| crystal | symmetry | system | method | remark | surface energy [J/m²] |
|---|---|---|---|---|---|
| MnCuGa | P-6m2, No. 187 | (11-20) surface, film thickness 6.1 Å | DFT-HSE06 | doubtful: it includes the strain energy of another functional's geometry | 1.13 |
| Cd₄SSe₃ | C2/m, No. 12 | (010) surface, film thickness 9.8 Å | PET-OMat-S (machine-learned potential) | - | 0.49 |
| RbAgInCl₆ | C2, No. 5 | (100) surface, film thickness 13.8 Å | r2SCAN+D3(BJ)-ATM | - | 0.19 |
| HfPd₂P₂ | P-3m1, No. 164 | (11-20) surface, film thickness 7.8 Å | PET-MAD-S 1.6 (machine-learned potential) | - | 1.26 |
| Mg6AuBi2 | P-62m | (10-10) surface, 19.8 Å film | DFT-HSE06 | doubtful: it includes the strain energy of another functional's geometry | 0.46 |
| Rb2CoF4 | I4/mmm | (001) surface, 20.5 Å film | MACE-MPA-0 (machine-learned potential) | - | 0.05 |
| PbClBr | Pnma, No. 62 | (010) surface, film thickness 9.1 Å | DFT-r2SCAN | doubtful: the cell, or its vacuum, may be too small for this result | 0.14 |
| LaSc₅Rh₄ | P4/mmm, No. 123 | (101) surface, film thickness 12.6 Å | PET-OMat-S (machine-learned potential) | - | 1.53 |